Calculated properties

| crystal | space group | system | functional | result | lab value |
|---|---|---|---|---|---|
| CrAsTe$_{3}$ | Pmc2$_{1}$ | - | r2SCAN+rVV10 | D$_{calc}$ 6.14 g/cm^3; cohesive energy 3.10 eV/atom | - |
| AgIrF7 | Imma | - | DFT (PBE) | D$_{calc}$ 3.69 g/cm^3; energy above the lowest-energy combination of other phases 7 meV per atom; cohesive energy 3.40 eV/atom; density of states at the Fermi level 0.72 per eV per atom | - |
| barium lanthanum scandium oxide BaLaScO$_{4}$ | P4/nmm | - | DFT (r2SCAN) | D$_{calc}$ 5.74 g/cm^3; energy above the lowest-energy combination of other phases 18 meV per atom; cohesive energy 6.59 eV/atom | - |
| uranium silicide U$_{3}$Si$_{2}$ | Pbam | - | DFT (PBE) | D$_{calc}$ 13.27 g/cm^3; energy above the lowest-energy combination of other phases 106 meV per atom; cohesive energy 5.80 eV/atom; density of states at the Fermi level 2.39 per eV per atom | U3Si2 (ε, tetragonal, P4/mbm): density 12.2 g/cm³ |
| Na-Pt-Zn compound NaPt$_{7}$Zn$_{4}$ | I4/mmm | - | DFT (r2SCAN) | D$_{calc}$ 15.61 g/cm^3; energy above the lowest-energy combination of other phases 85 meV per atom; cohesive energy 4.35 eV/atom; density of states at the Fermi level 0.43 per eV per atom | - |
| V$_{3}$Zr$_{3}$Si$_{2}$B | P$\bar{6}$2m | - | DFT (r2SCAN) | D$_{calc}$ 5.80 g/cm^3; energy above the lowest-energy combination of other phases 104 meV per atom; cohesive energy 5.84 eV/atom; density of states at the Fermi level 0.49 per eV per atom | - |
| palladium titanium fluoride PdTiF$_{6}$ | R$\bar{3}$ | - | r2SCAN+rVV10 | D$_{calc}$ 4.34 g/cm^3; energy above the lowest-energy combination of other phases -31 meV per atom; cohesive energy 4.68 eV/atom | - |
| hafnium ruthenium silicide HfRu$_{2}$Si$_{2}$ | I4/mmm | - | DFT (r2SCAN) | D$_{calc}$ 9.47 g/cm^3; energy above the lowest-energy combination of other phases 81 meV per atom; cohesive energy 6.44 eV/atom; density of states at the Fermi level 0.29 per eV per atom | - |
| NaAu3S2 | Ibam | - | r2SCAN+rVV10 | D$_{calc}$ 8.35 g/cm^3; energy above the lowest-energy combination of other phases 5 meV per atom; cohesive energy 3.52 eV/atom | - |
| Y-Pt compound Y$_{3}$Pt$_{2}$ | R$\bar{3}$ | - | DFT (r2SCAN) | D$_{calc}$ 8.97 g/cm^3; energy above the lowest-energy combination of other phases 9 meV per atom; cohesive energy 5.87 eV/atom; density of states at the Fermi level 1.13 per eV per atom | - |
| nickel phosphide NiP | Pbca | - | DFT (r2SCAN) | D$_{calc}$ 5.96 g/cm^3; energy above the lowest-energy combination of other phases 17 meV per atom; cohesive energy 4.49 eV/atom; density of states at the Fermi level 0.29 per eV per atom | - |
| merenskyite (PdTe$_{2}$) | - | - | DFT (r2SCAN) | D$_{calc}$ 7.99 g/cm^3; energy above the lowest-energy combination of other phases -54 meV per atom; cohesive energy 3.21 eV/atom; density of states at the Fermi level 0.47 per eV per atom | density 8.33 g/cm³ (Cd(OH)2 (C6) type, single crystal, pycnometry) |
| Na-Hg-In-Ga compound Na$_{4}$HgIn$_{2}$Ga | P$\bar{4}$m2 | - | DFT (r2SCAN) | D$_{calc}$ 5.35 g/cm^3; energy above the lowest-energy combination of other phases 27 meV per atom; cohesive energy 1.76 eV/atom; density of states at the Fermi level 0.22 per eV per atom | - |
| GaCu$_{2}$Se$_{2}$I | I$\bar{4}$m2 | - | r2SCAN+rVV10 | D$_{calc}$ 5.76 g/cm^3; energy above the lowest-energy combination of other phases 22 meV per atom; cohesive energy 3.44 eV/atom | - |
| BiAuS2 | R-3m | - | r2SCAN+rVV10 | D$_{calc}$ 9.12 g/cm^3; energy above the lowest-energy combination of other phases 202 meV per atom; cohesive energy 3.23 eV/atom | - |
| β-CrAsO$_{4}$ | - | - | DFT (r2SCAN) | D$_{calc}$ 4.72 g/cm^3; cohesive energy 4.73 eV/atom | - |
| AuTl3 | Pm-3m | - | DFT (r2SCAN) | D$_{calc}$ 12.64 g/cm^3; energy above the lowest-energy combination of other phases 108 meV per atom; cohesive energy 2.35 eV/atom; density of states at the Fermi level 0.54 per eV per atom | - |
| Cs2TlMnF6 | I4/mmm | - | DFT (r2SCAN) | D$_{calc}$ 5.44 g/cm^3; energy above the lowest-energy combination of other phases 10 meV per atom; cohesive energy 3.99 eV/atom | - |
| titanium nickel beryllium silicide Ti$_{3}$Ni$_{3}$BeSi$_{2}$ | P$\bar{6}$2m | - | DFT (r2SCAN) | D$_{calc}$ 5.69 g/cm^3; energy above the lowest-energy combination of other phases 33 meV per atom; cohesive energy 5.26 eV/atom; density of states at the Fermi level 0.73 per eV per atom | - |
| nickel cobalt selenide NiCoSe$_{2}$ | P$\bar{4}$m2 | - | DFT (r2SCAN) | D$_{calc}$ 5.94 g/cm^3; cohesive energy 3.88 eV/atom; density of states at the Fermi level 0.525 per eV per atom | - |
| sodium copper chromium selenide Na$_{4}$Cu$_{3}$Cr$_{6}$Se$_{12}$ | P2/m | - | r2SCAN+rVV10 | D$_{calc}$ 5.36 g/cm^3; energy above the lowest-energy combination of other phases 104 meV per atom; cohesive energy 3.67 eV/atom; density of states at the Fermi level 0.17 per eV per atom | - |
| potassium iridium platinum antimonide KIrPtSb$_{2}$ | P4/nmm | - | DFT (r2SCAN) | D$_{calc}$ 8.68 g/cm^3; cohesive energy 4.14 eV/atom; density of states at the Fermi level 0.54 per eV per atom | - |
| CsMnP | P4/nmm | - | r2SCAN+rVV10 | D$_{calc}$ 4.60 g/cm^3; energy above the lowest-energy combination of other phases -123 meV per atom; cohesive energy 3.28 eV/atom | - |
| yttrium tantalum iridium boride Y$_{2}$Ta$_{6}$Ir$_{3}$B$_{8}$ | Immm | treated as non-magnetic | DFT (PBE) | D$_{calc}$ 13.22 g/cm^3; cohesive energy 7.53 eV/atom; density of states at the Fermi level 0.31 per eV per atom | - |